Calculated properties

When C₆H₁₆Cl₂N₂O₃ (P2₁) is calculated with r2SCAN+rVV10, the energy separation between the two highest valence bands is 0.00 eV.

We ran r²SCAN on ZnRh₂Mg₂ (P4/mbm) (remark: metallic, and in good metals electrons carry most of the heat) and found that its K/G is 2.50, its speed of longitudinal sound waves is 5.03 km/s, its transverse acoustic velocity is 2.57 km/s, its average elastic wave velocity vm is 2.88 km/s, its Debye temperature (ΘD) is 340 K and its minimum lattice thermal conductivity κ_min is 0.89 W/(m·K).

We ran r2SCAN+rVV10 on FeLa₆Te₂ (P-62m) and found that its log-log slope of magnetic moment versus volume is 2.16 and its bulk modulus of elasticity is 43.6 GPa.

When Rh₂MoTi₃ (P4/mmm) is calculated with r²SCAN, the mean Bader atomic volume of titanium is 9.8 Å^3, the mean Bader atomic volume of molybdenum is 19.9 Å^3 and the mean Bader atomic volume of rhodium is 20.4 Å^3.

We ran r²SCAN on Ir₂LaB₂N (I4/mmm) and found that its 11 component of the elastic stiffness tensor in Voigt notation is 345 GPa, its 12 component of the elastic stiffness tensor in Voigt notation is 191 GPa, its 13 component of the elastic stiffness tensor in Voigt notation is 182 GPa, its 33 component of the elastic stiffness tensor in Voigt notation is 361 GPa, its 44 component of the elastic stiffness tensor in Voigt notation is 94.3 GPa and its 66 component of the elastic stiffness tensor in Voigt notation is 167 GPa.

We ran r2SCAN+rVV10 on C₈H₁₂N₂S₄ (P2₁/c) and found that its me* is 3.10 m_0.

When CoFeGdSi₂ (I-4m2) is calculated with HSE06, the calculated bandgap is 0.00 eV.

We ran r²SCAN on wurtzite LiBr (P63mc) and found that its shear modulus of elasticity is 7.2 GPa, its E-modulus is 19.5 GPa, its Poisson coefficient is 0.35, its mass density is 2.88 g/cm^3, its bulk modulus of elasticity is 21.0 GPa and its universal anisotropy index A^U is 0.03. Experiment gives LiBr (NaCl structure, Fm-3m) a Young's modulus of 37.67 GPa (polycrystal, 298 K, Voigt-Reuss-Hill average of single-crystal constants, from single-crystal elastic constants) and a density of 3.464 g/cm³. Experiment gives LiBr (rock salt, Fm-3m) a shear modulus of 14.7 GPa (300 K, Hill average of single-crystal elastic constants, ultrasonic pulse) and a Poisson's ratio of 0.259 (300 K, Hill average of single-crystal elastic constants, ultrasonic pulse). Experiment gives LiBr (rocksalt, Fm-3m) a bulk modulus of 23.8 GPa (293 K).

When Sn₂MnS₄ (Imma) is calculated with r²SCAN, the Drude plasma frequency is 2.56 eV, the r.m.s. Fermi speed is 3.94 ×10⁵ m/s, the bulk resistivity × electron mean free path is 32.4 ×10⁻¹⁶ Ω m², the minimum unscreened plasma frequency is 1.98 eV, the plasma frequency along the direction where it is highest is 3.29 eV and the resistivity scaling figure of merit ρλ for the best axis is 21.2 ×10⁻¹⁶ Ω m².

We ran r²SCAN on SnPd₆Sr₂ (C2/m) and found that its total DOS at the Fermi energy calculated with SOC is 0.27 per eV per atom.

We ran r²SCAN on ZnBa₅ (C2/m) and found that its Drude plasma frequency is 2.01 eV, its r.m.s. Fermi speed is 2.94 ×10⁵ m/s, its bulk resistivity × electron mean free path is 37.4 ×10⁻¹⁶ Ω m², its minimum unscreened plasma frequency is 1.58 eV, its plasma frequency along the direction where it is highest is 2.35 eV and its resistivity scaling figure of merit ρλ for the best axis is 27.9 ×10⁻¹⁶ Ω m².

We ran r²SCAN on LiPdCd (P3m1) and found that its avg. Im ε_inter for λ from 800 to 2500 nm is 19.

We ran r²SCAN on NaYbMo2O8 (I-4) and found that its V/N is 12.3 Å^3/atom.

When K₃Cs₃GeI₈ (R-3m) is calculated with r2SCAN+rVV10, the magnitude of CQ(K) is 1.30 MHz, the highest zero-field quadrupole resonance frequency of the K nuclei is 0.667 MHz, the principal EFG component Vzz at the Ge site is 0.158 ×10²¹ V/m², the η of the EFG at Ge is 0.00, the magnitude of CQ(Ge) is 0.750 MHz and the highest zero-field quadrupole resonance frequency of the Ge nuclei is 0.125 MHz.

We ran HSE06 on Cu₃YTe₃ (R-3) and found that its calculated direct band gap is 1.79 eV, its calculated fundamental gap including spin–orbit effects is 1.05 eV and its calculated minimum vertical band gap in the presence of SOC is 1.52 eV. As measured, Cu3YTe3 (trigonal, P-3) has a band gap of 0.72 eV (thermal gap from conductivity).

We ran r²SCAN on Zr₃AsP₂ (P6₃/mmc) and found that its DOS at the Fermi level is 0.48 per eV per atom.

When MnBiNaCl₆ (P-31c) is calculated with r2SCAN+U+rVV10, the V/N is 26.0 Å^3/atom.

When W₂GdTlO₈ (C2/c) is calculated with r²SCAN, the m*h,b is 1.4 m_0, the m*h (∥ [10−1]) is 1.6 m_0 and the effective mass of holes at 21° to the ab-plane normal is 2.0 m_0.

We ran r²SCAN on PaSr₂K₃O₆ (C2/m) and found that its formation energy from the elements is -2.83 eV per atom.

When K2CrBr4 (P4/mmm) is calculated with r2SCAN+U+rVV10, the effective mass of electrons in the (001) plane is 5.4 m_0 and the electron effective mass along c is 37 m_0.

We ran r²SCAN on CrSc₆S₈ (I4/mmm) and found that its log-log slope of magnetic moment versus volume is 0.15 and its bulk modulus of elasticity is 93.5 GPa.

We ran r²SCAN on GaCu₂Pt₃ (Cmmm) (remark: metallic, and in good metals electrons carry most of the heat) and found that its K/G is 3.24, its speed of longitudinal sound waves is 4.36 km/s, its transverse acoustic velocity is 2.04 km/s, its average elastic wave velocity vm is 2.29 km/s, its Debye temperature (ΘD) is 285 K and its minimum lattice thermal conductivity κ_min is 0.82 W/(m·K).

We ran r²SCAN on Cu₆YO₈Cl (Fm-3m) and found that its magnitude of CQ(O) is 7.68 MHz and its highest zero-field quadrupole resonance frequency of the O nuclei is 2.27 MHz.

When Na2PuSe2S (C2/m) is calculated with HSE06, the calculated bandgap is 1.28 eV.

When Zn₂Ag₂Mg (P4/mbm) is calculated with r²SCAN, the energy width ΔE of the hyperbolic window is 0.00 eV and the avg. Im ε_inter for λ from 800 to 2500 nm is 37.

When AlAu₂Ti₃ (P4/mmm) is calculated with r²SCAN, the minimum titanium–aluminum bond distance d_min is 2.84 Å and the minimum titanium–gold bond distance d_min is 2.86 Å.

When TaSr₂TlO₆ (P2₁/c) is calculated with r²SCAN, the electron m* at 10° relative to the a–b plane normal is 0.43 m_0, the me*[010] is 0.47 m_0 and the electron effective mass at 10° from the a axis is 0.52 m_0.

We ran r²SCAN on RuLiRb₂F₆ (Fm-3m) and found that its net magnetic moment μ is 0.00 μ_B/atom.

When InZnNbMg (Pmmm) is calculated with r²SCAN, the unscreened Drude ħω_p is 4.16 eV, the lowest of the three principal unscreened plasma energies is 3.99 eV, the lowest plasmon energy ħω_pl is 14.26 eV, the solar absorptance of an opaque sample is 52 %, the light transmittance τv of a 10 nm layer is 28 % and the energy width ΔE of the hyperbolic window is 0.00 eV.

We ran r²SCAN on Mg3Pt2Hg (P4/mmm) and found that its ⟨q_Bader⟩(Mg) is 1.61 e, its ⟨q_Bader⟩(Pt) is -1.87 e and its ⟨q_Bader⟩(Hg) is -1.08 e.

When NpPbTl₂I₈ (P2/m) is calculated with r2SCAN+U, the calculated direct band gap is 0.69 eV and the calculated fundamental gap including spin–orbit effects is 0.70 eV.

We ran r²SCAN on GaAuLa₄O (Cmcm) and found that its DOS at the Fermi level is 0.26 per eV per atom.